Simulation summary

1. gamma-CuBe: r2SCAN + spin-orbit coupling (remark: not checked against measurements) total Fermi surface area, summed over both spins 48.1 Å⁻², Fermi velocity averaged over the Fermi surface 12.3 ×10⁵ m/s, Fermi-level DOS per atom 0.234 states/(eV atom)
2. antifluorite diiridium phosphide: RPBE (remark: not checked against measurements; the lattice has imaginary phonons at 295 K in one or more functionals) total Fermi surface area, summed over both spins 32.5 Å⁻², Fermi velocity averaged over the Fermi surface 10.9 ×10⁵ m/s, Fermi-level DOS per atom 0.277 states/(eV atom)
3. B2 ScRu: RPBE (remark: not checked against measurements) total Fermi surface area, summed over both spins 47.4 Å⁻², Fermi velocity averaged over the Fermi surface 6.80 ×10⁵ m/s, Fermi-level DOS per atom 0.967 states/(eV atom)
4. Mo-Ni compound MoNi3 (space group Pmmn, orthorhombic), in the setting with a < b: HSE06 hybrid DFT (remark: not checked against measurements; this method has a lower state, which isn't used) total Fermi surface area, summed over both spins 29.3 Å⁻², Fermi velocity averaged over the Fermi surface 4.80 ×10⁵ m/s, Fermi-level DOS per atom 0.507 states/(eV atom)
5. gamma-TiCu (space group P4/nmm, tetragonal): TASK (remark: not checked against measurements) total Fermi surface area, summed over both spins 26.2 Å⁻², Fermi velocity averaged over the Fermi surface 4.55 ×10⁵ m/s, Fermi-level DOS per atom 0.542 states/(eV atom)
6. WC-type molybdenum phosphide: HSE06 hybrid DFT (remark: not checked against measurements) total Fermi surface area, summed over both spins 25.9 Å⁻², Fermi velocity averaged over the Fermi surface 8.22 ×10⁵ m/s, Fermi-level DOS per atom 0.307 states/(eV atom)
7. D022 VNi3: HSE06 hybrid DFT (remark: not checked against measurements; this method has a lower state, which isn't used) total Fermi surface area, summed over both spins 24.5 Å⁻², Fermi velocity averaged over the Fermi surface 5.26 ×10⁵ m/s, Fermi-level DOS per atom 0.344 states/(eV atom)
8. Li-Pd-In compound LiPdIn2 (space group Fm-3m, cubic): HSE06 hybrid DFT (remark: not checked against measurements) total Fermi surface area, summed over both spins 24.8 Å⁻², Fermi velocity averaged over the Fermi surface 13.8 ×10⁵ m/s, Fermi-level DOS per atom 0.209 states/(eV atom)
9. zirconium nickel silicide ZrNi2Si2 (space group I4/mmm, tetragonal): GGA-PBEsol (remark: not checked against measurements) total Fermi surface area, summed over both spins 32.0 Å⁻², Fermi velocity averaged over the Fermi surface 5.35 ×10⁵ m/s, Fermi-level DOS per atom 0.542 states/(eV atom)
10. theta-tantalum mononitride (space group P-6m2, hexagonal): RPBE (remark: not checked against measurements) total Fermi surface area, summed over both spins 1.50 Å⁻², Fermi velocity averaged over the Fermi surface 4.14 ×10⁵ m/s, Fermi-level DOS per atom 0.0338 states/(eV atom)
11. calcium silver germanide CaAg2Ge2 (space group I4/mmm, tetragonal): LAK (remark: not checked against measurements) total Fermi surface area, summed over both spins 19.3 Å⁻², Fermi velocity averaged over the Fermi surface 9.29 ×10⁵ m/s, Fermi-level DOS per atom 0.268 states/(eV atom)
12. purple plague (AuAl2): r2SCAN + spin-orbit coupling (remark: not checked against measurements) total Fermi surface area, summed over both spins 27.2 Å⁻², Fermi velocity averaged over the Fermi surface 11.5 ×10⁵ m/s, Fermi-level DOS per atom 0.289 states/(eV atom)